compound & symmetry & case & functional & remark & result \\
\hline
PNO$_{2}$Cl$_{6}$ & C2/m & - & r²SCAN+D3(BJ) & - & energy of formation -0.5 eV per atom \\
Zn$_{7}$SeS$_{5}$Te & Cm & - & r²SCAN+D3(BJ)-ATM & - & hole mass (harmonic mean over directions) 0.400 m_e; energy of mixing from Zn7Se6Te and Zn7S6Te in the Imm2 structure 1.937 meV/atom \\
tantalum zirconium tungsten carbide (TaZr$_{2}$W$_{3}$C$_{3}$) & P3m1 & - & PET-OMat-S (machine-learned potential) & - & energy of formation -0.3 eV per atom \\
RbHCl$_{2}$ & I4/mcm & - & r²SCAN-L & - & mean electron mass 0.44 electron masses \\
barium ruthenium rhodium phosphide (BaRuRhP$_{2}$) & I$\bar{4}$m2 & - & MACE-MPA-0 (machine-learned potential) & - & energy of formation -1.0 eV per atom \\
Ti-Ta-Ir compound Ti$_{3}$TaIr$_{2}$ & Cmmm & - & PBEsol & - & density of states within about 0.2 eV of the Fermi level 0.571 states/eV per atom; shear modulus (Hill average) 93.82 GPa; Young's modulus (Hill average) 246.0 GPa; Drude plasma energy (mean over directions) 4.230 eV; resistivity times mean free path, ρλ (mean over directions) 13.00 10⁻¹⁶ Ω m²; Poisson's ratio (Hill average) 0.311 \\
Ba2Te2SeS & P1 & -2.4% biaxial strain in the (001) plane & PET-OMat-S (machine-learned potential) & without LO-TO splitting & top optical phonon 283 cm⁻¹ \\
Hg$_{2}$SeTe & I$\bar{4}$2d & - & PET-OMAD-S (machine-learned potential) & - & energy of formation -0.2 eV per atom \\
Ti-Al compound TiAl$_{2}$ & P2$_{1}$/m & with the lattice vectors of NiAl$_{2}$ & r2SCAN & - & calculated band gap 0.0 eV \\
InGaAl4Sb6 & P3m1 & - & r2SCAN & doubtful & lattice thermal conductivity along the c axis at 300 K 10.83 W/(m K) \\
Ni2In3 & P-3m1 & +0.8% uniaxial strain along [11-20] & PBEsol & - & density of states within about 0.2 eV of the Fermi level 0.336 states/eV per atom; energy relative to the unstrained cell 0.446 meV/atom; uniaxial stress, positive in tension 0.967 GPa \\
InAu2Sb & Pmmm & - & PBEsol & - & bulk modulus 87 GPa \\
GaAl$_{2}$P$_{2}$As & I$\bar{4}$m2 & ε = +4.5% along [110], all other strain components zero & PET-MAD-S 1.6 (machine-learned potential) & - & energy relative to the unstrained cell 15.00 meV/atom; uniaxial stress, positive in tension 4.968 GPa \\
Pt-Au-Al compound PtAu$_{3}$Al$_{8}$ & Pm$\bar{3}$m & - & LAK & - & volume 18 Å³ per atom \\
Nb2RuMo4 & R3m & - & HSE06 & - & calculated band gap 0.0 eV \\
Mg-Y-Hf compound Mg$_{3}$Y$_{2}$Hf & P4/mmm & - & HSE06 & - & bulk modulus 53 GPa \\
Ba$_{2}$N$_{2}$H & C2/c & (001) plane strained biaxially by -1% & HSE06 & - & calculated band gap 0.0 eV \\
Hf$_{2}$Nb$_{2}$C$_{3}$N & Pmmm & - & r2SCAN & - & density of states within about 0.2 eV of the Fermi level 0.227 states/eV per atom; shear modulus (Hill average) 196.4 GPa; Young's modulus (Hill average) 477.1 GPa; Poisson's ratio (Hill average) 0.215; longitudinal speed of sound in a polycrystal 7.165 km/s; transverse speed of sound in a polycrystal 4.319 km/s \\
Li3MoO3F3 & R3 & at 4.5 GPa & PBEsol & - & calculated smallest direct gap 4.221 eV \\
lutetium scandium aluminum nitride (LuSc$_{2}$AlN$_{4}$) & R3m & - & PBEsol & - & energy of formation -1.8 eV per atom \\
ZrTaSi & P-62m & on the lattice of ZrMoSi & r2SCAN & - & mean distance to the nearest neighbour 2.639 Å; mean distance from the Ta site to its 4 nearest neighbours 2.593 Å \\
MnCo & Pm-3m & +2.4% biaxial strain in the (110) plane & PBEsol+DMFT & - & largest lasting moment of a d shell in the paramagnet 3.316 μB; largest instantaneous moment of a d shell 3.529 μB \\
sodium molybdenum thallium fluoride (NaMoTl$_{2}$F$_{6}$) & Fm$\bar{3}$m & (111) plane strained biaxially by -1% & PET-OMat-S (machine-learned potential) & - & energy relative to the unstrained cell 0.655 meV/atom; mean in-plane stress, positive in tension -0.610 GPa \\
rubidium gold sulfide (RbAu$_{3}$S$_{2}$) & P$\bar{3}$m1 & - & M06-2X & - & calculated smallest direct gap 5.189 eV \\